Calculated properties

Al1 B1 N1 P1 (space group Cm), (010) face, 6.1 Å thick layer by PET-MAD-S 1.6 (machine-learned potential) → surface energy γ 0.9 J/m^2